Computed values

## amorphous InGaZnO4 with a low mass density of 5.53 g cm⁻³, Zn atom (bonded to 4 O at 1.89 to 2.03 Å), quenched structure 3, no defects
r²SCAN with semicore states results
remark: such values missed their lab check; a learned potential made the glass
quadrupole coupling C_Q of ⁶⁷Zn: -20.3 MHz